Computed values

According to r2SCAN, orthorhombic TaNiRuRh (space group Pmmm) has a ⟨V_Bader⟩(Ta) of 12.2 Å³, a ⟨V_Bader⟩(Ni) of 11.6 Å³, a ⟨V_Bader⟩(Ru) of 15.4 Å³ and a ⟨V_Bader⟩(Rh) of 15.6 Å³.
According to r2SCAN, orthorhombic Na5VO5 (space group Pbcm) has a ⟨V_Bader⟩(Na) of 9.0 Å³, a ⟨V_Bader⟩(V) of 7.7 Å³ and a ⟨V_Bader⟩(O) of 19.5 Å³.
According to r2SCAN, rhombohedral Y3Au4 (space group R-3) has a ⟨V_Bader⟩(Y) of 15.1 Å³ and a ⟨V_Bader⟩(Au) of 27.8 Å³.
According to r2SCAN, monoclinic CaLa6Mg2 (space group C2/m) has a ⟨V_Bader⟩(Ca) of 19.0 Å³, a ⟨V_Bader⟩(La) of 38.4 Å³ and a ⟨V_Bader⟩(Mg) of 35.2 Å³.
According to r2SCAN, LaCrSi2 (space group Cmcm) has a ⟨V_Bader⟩(La) of 21.7 Å³, a ⟨V_Bader⟩(Cr) of 14.3 Å³ and a ⟨V_Bader⟩(Si) of 21.5 Å³.
According to r2SCAN+U, tetragonal NaCu2CmF8 (space group I422) has a ⟨V_Bader⟩(Na) of 8.1 Å³, a ⟨V_Bader⟩(Cu) of 10.2 Å³, a ⟨V_Bader⟩(Cm) of 16.2 Å³ and a ⟨V_Bader⟩(F) of 13.7 Å³.
According to r2SCAN, MnNiSi (space group P-62m) has a ⟨V_Bader⟩(Mn) of 10.7 Å³, a ⟨V_Bader⟩(Ni) of 12.3 Å³ and a ⟨V_Bader⟩(Si) of 13.1 Å³.
According to r2SCAN, FeNi8B2 (space group C2/m) has a ⟨V_Bader⟩(Fe) of 10.4 Å³, a ⟨V_Bader⟩(Ni) of 10.5 Å³ and a ⟨V_Bader⟩(B) of 7.1 Å³.
According to r2SCAN+U, monoclinic Sr2FeAs2O6 (space group C2/m) has a ⟨V_Bader⟩(Sr) of 16.4 Å³, a ⟨V_Bader⟩(Fe) of 10.7 Å³, a ⟨V_Bader⟩(As) of 14.1 Å³ and a ⟨V_Bader⟩(O) of 14.2 Å³.
At the r2SCAN level, In3Sn (space group Immm) shows a ⟨V_Bader⟩(In) of 26.2 Å³ and a ⟨V_Bader⟩(Sn) of 28.4 Å³.
According to r2SCAN+rVV10, CuTa2Se6 (space group C2/m) has a ⟨V_Bader⟩(Cu) of 13.9 Å³, a ⟨V_Bader⟩(Ta) of 13.2 Å³ and a ⟨V_Bader⟩(Se) of 26.6 Å³.
At the r2SCAN+rVV10 level, monoclinic In2GeI8 (space group C2/m) shows a ⟨V_Bader⟩(In) of 21.5 Å³, a ⟨V_Bader⟩(Ge) of 19.4 Å³ and a ⟨V_Bader⟩(I) of 49.0 Å³.
According to r2SCAN, hexagonal CuIn3Ga3Ge2 (space group P-62m) has a ⟨V_Bader⟩(Cu) of 15.6 Å³, a ⟨V_Bader⟩(In) of 21.7 Å³, a ⟨V_Bader⟩(Ga) of 17.9 Å³ and a ⟨V_Bader⟩(Ge) of 22.4 Å³.
According to r2SCAN+U, BaPrMn2O5 (space group P4/mmm) has a ⟨V_Bader⟩(Ba) of 22.4 Å³, a ⟨V_Bader⟩(Pr) of 16.2 Å³, a ⟨V_Bader⟩(Mn) of 9.8 Å³ and a ⟨V_Bader⟩(O) of 13.1 Å³.
According to r2SCAN+U, cubic Ba2YCrO6 (space group Fm-3m) has a ⟨V_Bader⟩(Ba) of 21.8 Å³, a ⟨V_Bader⟩(Y) of 11.7 Å³, a ⟨V_Bader⟩(Cr) of 6.3 Å³ and a ⟨V_Bader⟩(O) of 12.9 Å³.
According to r2SCAN+rVV10, tetragonal Ba2SrBi2 (space group P4/mbm) has a ⟨V_Bader⟩(Ba) of 31.1 Å³, a ⟨V_Bader⟩(Sr) of 28.6 Å³ and a ⟨V_Bader⟩(Bi) of 58.7 Å³.